Within r2SCAN shifted to the HSE06 gap, HgRhF<sub>6</sub> [R-3] is found to have a zero-frequency electronic refractive index of 1.83, an optical dielectric constant of 3.36, an index of refraction n for 589 nm light of 1.99, a static electronic birefringence of 0.059, a birefringence Δn at 589 nm of 0.241 and an absorption threshold for vertical transitions at α = 1 μm⁻¹ of 2.17 eV.
Within r2SCAN shifted to the HSE06 gap, Li<sub>4</sub>SrBi<sub>2</sub> [R-3m] is found to have a zero-frequency electronic refractive index of 3.10, an optical dielectric constant of 9.59, an index of refraction n for 589 nm light of 4.20, a static electronic birefringence of 0.068, a birefringence Δn at 589 nm of 0.279 and an absorption threshold for vertical transitions at α = 1 μm⁻¹ of 1.51 eV.
Ag3NbCl8 [C222] was studied in r2SCAN+rVV10 shifted to the HSE06 gap, where its zero-frequency electronic refractive index equals 2.20, its optical dielectric constant equals 4.85, its index of refraction n for 589 nm light equals 2.72, its static electronic birefringence equals 0.215, its birefringence Δn at 589 nm equals 0.989 and its absorption threshold for vertical transitions at α = 1 μm⁻¹ equals 1.96 eV.
Within r2SCAN shifted to the HSE06 gap, Ba<sub>5</sub>Dy<sub>8</sub>Zn<sub>4</sub>O<sub>21</sub> [I4/m] is found to have a zero-frequency electronic refractive index of 1.98, an optical dielectric constant of 3.93, an index of refraction n for 589 nm light of 2.02, a static electronic birefringence of 0.011, a birefringence Δn at 589 nm of 0.011 and a constringence of 42.
BaCuBr<sub>4</sub> [I-4m2] was studied in r2SCAN+rVV10 shifted to the HSE06 gap, where its zero-frequency electronic refractive index equals 1.91, its optical dielectric constant equals 3.67, its index of refraction n for 589 nm light equals 2.44, its static electronic birefringence equals 0.349, its birefringence Δn at 589 nm equals 1.032 and its absorption threshold for vertical transitions at α = 1 μm⁻¹ equals 2.22 eV.
Within r2SCAN+U shifted to the HSE06 gap, Co<sub>6</sub>OF<sub>11</sub> [Amm2] is found to have a zero-frequency electronic refractive index of 1.69, an optical dielectric constant of 2.87, an index of refraction n for 589 nm light of 1.79, a static electronic birefringence of 0.263, a birefringence Δn at 589 nm of 0.410 and an absorption threshold for vertical transitions at α = 1 μm⁻¹ of 2.41 eV.
Within r2SCAN shifted to the HSE06 gap, CuNpO<sub>4</sub> [P2<sub>1</sub>/c] is found to have a zero-frequency electronic refractive index of 2.32, an optical dielectric constant of 5.38, an index of refraction n for 589 nm light of 2.44, a static electronic birefringence of 0.237, a birefringence Δn at 589 nm of 0.265 and a constringence of 13.
Within r2SCAN shifted to the HSE06 gap, Ba3Te2O9 [R-3c] is found to have a zero-frequency electronic refractive index of 1.89, an optical dielectric constant of 3.56, an index of refraction n for 589 nm light of 1.92, a static electronic birefringence of 0.026, a birefringence Δn at 589 nm of 0.026 and a constringence of 43.
Rb2LiPBr6 [Fm-3m, cubic] was studied in r2SCAN+rVV10 shifted to the HSE06 gap, where its zero-frequency electronic refractive index equals 2.17, its optical dielectric constant equals 4.69, its index of refraction n for 589 nm light equals 2.34, its constringence equals 7.2, its absorption threshold for vertical transitions at α = 1 μm⁻¹ equals 3.11 eV and its theoretical absorption threshold measured from the band-gap energy equals 0.53 eV.
Within r2SCAN+U+rVV10 shifted to the HSE06 gap, NaTiI<sub>4</sub> [P2/m] is found to have a zero-frequency electronic refractive index of 2.16, an optical dielectric constant of 4.66, an index of refraction n for 589 nm light of 2.34, a static electronic birefringence of 0.174, a birefringence Δn at 589 nm of 0.287 and an absorption threshold for vertical transitions at α = 1 μm⁻¹ of 2.58 eV.
Within r2SCAN shifted to the HSE06 gap, Ba<sub>5</sub>Au<sub>2</sub>O<sub>8</sub> [I4/mmm] is found to have a zero-frequency electronic refractive index of 2.11, an optical dielectric constant of 4.46, an index of refraction n for 589 nm light of 2.18, a static electronic birefringence of 0.210, a birefringence Δn at 589 nm of 0.249 and a constringence of 23.
Zn<sub>4</sub>O(AsO<sub>4</sub>)<sub>2</sub> [P2<sub>1</sub>/c] was studied in r2SCAN shifted to the HSE06 gap, where its zero-frequency electronic refractive index equals 1.82, its optical dielectric constant equals 3.31, its index of refraction n for 589 nm light equals 1.85, its static electronic birefringence equals 0.009, its birefringence Δn at 589 nm equals 0.009 and its constringence equals 39.
Within r2SCAN+rVV10 shifted to the HSE06 gap, Th(NO3)2(OH)2·2H2O [C2/c] is found to have a zero-frequency electronic refractive index of 1.70, an optical dielectric constant of 2.89, an index of refraction n for 589 nm light of 1.72, a static electronic birefringence of 0.186, a birefringence Δn at 589 nm of 0.197 and a constringence of 46.
Pr<sub>5</sub>Si<sub>3</sub>N<sub>9</sub> [Cmce] was studied in r2SCAN shifted to the HSE06 gap, where its zero-frequency electronic refractive index equals 2.54, its optical dielectric constant equals 6.44, its index of refraction n for 589 nm light equals 2.68, its static electronic birefringence equals 0.081, its birefringence Δn at 589 nm equals 0.109 and its absorption threshold for vertical transitions at α = 1 μm⁻¹ equals 3.01 eV.
Within r2SCAN+rVV10 shifted to the HSE06 gap, Rb2CeCl4F2 [C2/m, monoclinic] is found to have a zero-frequency electronic refractive index of 1.70, an optical dielectric constant of 2.91, an index of refraction n for 589 nm light of 1.75, a static electronic birefringence of 0.119, a birefringence Δn at 589 nm of 0.156 and a constringence of 19.
AgMnBr5 [P1, triclinic] was studied in r2SCAN+U+rVV10 shifted to the HSE06 gap, where its zero-frequency electronic refractive index equals 3.03, its optical dielectric constant equals 9.18, its index of refraction n for 589 nm light equals 1.85, its static electronic birefringence equals 0.761, its birefringence Δn at 589 nm equals 0.969 and its absorption threshold for vertical transitions at α = 1 μm⁻¹ equals 0.93 eV.
ZnNiVO4 [C2221] was studied in r2SCAN+U shifted to the HSE06 gap, where its zero-frequency electronic refractive index equals 2.18, its optical dielectric constant equals 4.74, its index of refraction n for 589 nm light equals 2.27, its static electronic birefringence equals 0.128, its birefringence Δn at 589 nm equals 0.156 and its constringence equals 16.
Within r2SCAN shifted to the HSE06 gap, Am(BF<sub>4</sub>)<sub>3</sub> [P6<sub>3</sub>/m] is found to have a zero-frequency electronic refractive index of 1.38, an optical dielectric constant of 1.92, an index of refraction n for 589 nm light of 1.39, a static electronic birefringence of 0.003, a birefringence Δn at 589 nm of 0.003 and a constringence of 120.
Within r2SCAN+rVV10 shifted to the HSE06 gap, C<sub>28</sub>H<sub>34</sub> [P-1] is found to have a zero-frequency electronic refractive index of 1.77, an optical dielectric constant of 3.13, an index of refraction n for 589 nm light of 1.83, a static electronic birefringence of 0.386, a birefringence Δn at 589 nm of 0.477 and a constringence of 16.
MnAlSiO<sub>5</sub> [Pnnm] was studied in r2SCAN+U shifted to the HSE06 gap, where its zero-frequency electronic refractive index equals 1.74, its optical dielectric constant equals 3.03, its index of refraction n for 589 nm light equals 1.77, its static electronic birefringence equals 0.118, its birefringence Δn at 589 nm equals 0.128 and its constringence equals 31.
Pb<sub>8</sub>MnFe<sub>2</sub>F<sub>24</sub> [P2<sub>1</sub>/c] was studied in r2SCAN+U shifted to the HSE06 gap, where its zero-frequency electronic refractive index equals 1.78, its optical dielectric constant equals 3.18, its index of refraction n for 589 nm light equals 1.82, its static electronic birefringence equals 0.034, its birefringence Δn at 589 nm equals 0.047 and its constringence equals 25.
C<sub>5</sub>H<sub>5</sub>AgO<sub>4</sub> [P2<sub>1</sub>] was studied in r2SCAN+rVV10 shifted to the HSE06 gap, where its zero-frequency electronic refractive index equals 1.68, its optical dielectric constant equals 2.84, its index of refraction n for 589 nm light equals 1.71, its static electronic birefringence equals 0.098, its birefringence Δn at 589 nm equals 0.108 and its constringence equals 44.
Within r2SCAN+U shifted to the HSE06 gap, Na<sub>2</sub>BiMoF<sub>8</sub> [P2/m] is found to have a zero-frequency electronic refractive index of 1.66, an optical dielectric constant of 2.76, an index of refraction n for 589 nm light of 1.69, a static electronic birefringence of 0.057, a birefringence Δn at 589 nm of 0.061 and an absorption threshold for vertical transitions at α = 1 μm⁻¹ of 4.63 eV.
Within r2SCAN+rVV10 shifted to the HSE06 gap, CsAg<sub>2</sub>I<sub>3</sub> [Pnma] is found to have a zero-frequency electronic refractive index of 2.04, an optical dielectric constant of 4.15, an index of refraction n for 589 nm light of 2.12, a static electronic birefringence of 0.055, a birefringence Δn at 589 nm of 0.076 and a constringence of 16.
CdScNpO<sub>6</sub> [P-31c] was studied in r2SCAN shifted to the HSE06 gap, where its zero-frequency electronic refractive index equals 2.18, its optical dielectric constant equals 4.74, its index of refraction n for 589 nm light equals 2.27, its static electronic birefringence equals 0.189, its birefringence Δn at 589 nm equals 0.209 and its constringence equals 15.
NaCaTiCl<sub>6</sub> [C2/c] was studied in r2SCAN+U+rVV10 shifted to the HSE06 gap, where its zero-frequency electronic refractive index equals 1.75, its optical dielectric constant equals 3.07, its index of refraction n for 589 nm light equals 1.79, its static electronic birefringence equals 0.031, its birefringence Δn at 589 nm equals 0.035 and its absorption threshold for vertical transitions at α = 1 μm⁻¹ equals 2.89 eV.
Within r2SCAN+rVV10 shifted to the HSE06 gap, C<sub>12</sub>H<sub>20</sub>N<sub>2</sub>O<sub>6</sub> [P-1] is found to have a zero-frequency electronic refractive index of 1.61, an optical dielectric constant of 2.58, an index of refraction n for 589 nm light of 1.62, a static electronic birefringence of 0.180, a birefringence Δn at 589 nm of 0.191 and a constringence of 58.
defect chalcopyrite CdAl<sub>2</sub>Se<sub>4</sub> was studied in r2SCAN+rVV10 shifted to the HSE06 gap, where its zero-frequency electronic refractive index equals 2.38, its optical dielectric constant equals 5.66, its index of refraction n for 589 nm light equals 2.51, its static electronic birefringence equals 0.019, its birefringence Δn at 589 nm equals 0.021 and its constringence equals 14.
Within r2SCAN shifted to the HSE06 gap, Ca3Ga2As4 [C2/c] is found to have a zero-frequency electronic refractive index of 3.10, an optical dielectric constant of 9.60, an index of refraction n for 589 nm light of 3.73, a static electronic birefringence of 0.211, a birefringence Δn at 589 nm of 0.266 and an absorption threshold for vertical transitions at α = 1 μm⁻¹ of 1.95 eV.
Cr(O<sub>2</sub>)F<sub>4</sub> [P-1] was studied in r2SCAN+rVV10 shifted to the HSE06 gap, where its zero-frequency electronic refractive index equals 2.56, its optical dielectric constant equals 6.54, its index of refraction n for 589 nm light equals 1.53, its static electronic birefringence equals 1.993, its birefringence Δn at 589 nm equals 1.023 and its absorption threshold for vertical transitions at α = 1 μm⁻¹ equals 0.78 eV.
Within r2SCAN shifted to the HSE06 gap, Y<sub>2</sub>NpN<sub>4</sub> [Pbam] is found to have a zero-frequency electronic refractive index of 2.69, an optical dielectric constant of 7.26, an index of refraction n for 589 nm light of 2.85, a static electronic birefringence of 0.069, a birefringence Δn at 589 nm of 0.061 and an absorption threshold for vertical transitions at α = 1 μm⁻¹ of 2.89 eV.
Sr<sub>2</sub>RhH<sub>5</sub> [I4mm] was studied in r2SCAN shifted to the HSE06 gap, where its zero-frequency electronic refractive index equals 2.51, its optical dielectric constant equals 6.28, its index of refraction n for 589 nm light equals 2.05, its static electronic birefringence equals 0.384, its birefringence Δn at 589 nm equals 0.363 and its absorption threshold for vertical transitions at α = 1 μm⁻¹ equals 1.29 eV.